{"formula": "C₁₂H₈AgN₅O₃", "sg": "C2", "case": "P = 2 GPa", "xc": "HSE06+D3(BJ)", "calculated energy band gap [eV]": 3.10}
{"formula": "Au₂AgSn₄", "sg": "R3̄m", "case": "P = 1.5 GPa", "xc": "rMS-RPBEl", "electronic density of states near the Fermi level (within about 0.2 eV) [states/eV per atom]": 0.389}
{"formula": "2H-CuAlO2", "sg": "P63/mmc", "case": "+2.4% uniaxial strain along [11-20], other dimensions held", "xc": "vdW-DF-C09", "elastic strain energy [meV atom⁻¹]": 5.231, "uniaxial stress (+ tensile, − compressive) [GPa]": 6.689}
{"formula": "Na2BaBe2F8", "sg": "R-3m", "case": "on the lattice of Na2SrBe2F8", "xc": "r²SCAN", "calculated minimum vertical band gap [eV]": 8.221}
{"formula": "C11H8BrN3O", "sg": "P-1", "xc": "HSE06+D3", "calculated minimum vertical band gap [eV]": 3.317}
{"formula": "Cu₃FePdNi₃", "sg": "P4mm", "xc": "SevenNet-l3i5 (machine-learned potential)", "polycrystalline shear modulus in the Voigt-Reuss-Hill approximation [GPa]": 45.50, "Hill Young's modulus E_H [GPa]": 122.8, "elastic tensor component C11 [GPa]": 213.1, "elastic tensor component C12 [GPa]": 87.56, "elastic tensor component C13 [GPa]": 128.5, "elastic tensor component C33 [GPa]": 134.8}
{"formula": "Pt3SeS5", "sg": "R3", "xc": "HSE06+D3(BJ)", "remark": "doubtful: it includes the strain energy of another functional's geometry", "E_f [eV/atom]": -0.49}
{"formula": "wurtzite aluminium nitride", "case": "+3.38% shear deformation between [112̄0] and [11̄00]", "xc": "PBEsol", "electron band mass [m_0]": 0.29}